CaLa2Pd3 (space group P4/mmm) was studied in r²SCAN, where its nearest neighbours (La–Pd) equals 3.09 Å and its nearest neighbours (Ca–Pd) equals 3.15 Å. AlGaCs₂Se₄ (space group #5) was studied in r²SCAN+rVV10, where its formation energy equals -1.27 eV/atom. Sr2RuGa6 (space group P-3m1) was studied in r²SCAN, where its mean Bader basin volume (Sr) equals 18.3 Å³, its mean Bader basin volume (Ru) equals 22.9 Å³ and its mean Bader basin volume (Ga) equals 20.6 Å³. alpha-ZrI₂ (space group #11) was studied in r²SCAN+rVV10, where its mean Bader basin volume (Zr) equals 17.4 Å³ and its mean Bader basin volume (I) equals 39.6 Å³. Within r²SCAN, Ir₂ZrSi₂ (space group #129) is found to have a permittivity at 633 nm (ε1) of 9.6 and a permittivity at 633 nm (ε2) of 14. CaCuPtO4 (space group C2/c) was studied in r²SCAN, where its bulk over shear modulus equals 2.74, its longitudinal sound speed equals 5.08 km/s, its transverse sound speed equals 2.52 km/s, its mean sound speed equals 2.82 km/s, its Debye temperature equals 369 K and its minimum lattice thermal conductivity equals 1.1 W/(m K). WInSr₂O₆ (space group #14) was studied in r²SCAN+U, where its bulk over shear modulus equals 2.31, its longitudinal sound speed equals 5.93 km/s, its transverse sound speed equals 3.10 km/s, its mean sound speed equals 3.47 km/s, its Debye temperature equals 436 K and its minimum lattice thermal conductivity equals 1.2 W/(m K). UZnF₆ (space group #12) was studied in r²SCAN+U, where its magnetisation equals 0.17 T. Zn₃AuAg₄Sr₂ (space group #115) was studied in r²SCAN, where its reflectance (450 nm) equals 77 %, its reflectance (550 nm) equals 78 %, its reflectance (633 nm) equals 76 % and its reflectance (650 nm) equals 75 %. InSrRb₂Sb₂ (space group #72) was studied in r²SCAN+rVV10, where its formation energy equals -0.66 eV/atom. Within r²SCAN+rVV10, ordered Rb₀.₅K₀.₅I (space group #166) is found to have a quadrupole coupling size (K) of 0.282 MHz, a highest NQR line (K) of 0.141 MHz, a field gradient Vzz (I) of -0.027 ×10²¹ V/m², a field gradient's asymmetry (I) of 0.00, a quadrupole coupling size (I) of 0.442 MHz and a highest NQR line (I) of 0.133 MHz. Be₂SrRb₂H₈ (space group #166) was studied in r²SCAN+rVV10, where its field gradient Vzz (Rb) equals 0.90 ×10²¹ V/m², its field gradient's asymmetry (Rb) equals 0.00, its quadrupole coupling size (Rb) equals 2.89 MHz, its highest NQR line (Rb) equals 1.45 MHz, its field gradient Vzz (Sr) equals -3.49 ×10²¹ V/m² and its field gradient's asymmetry (Sr) equals 0.00.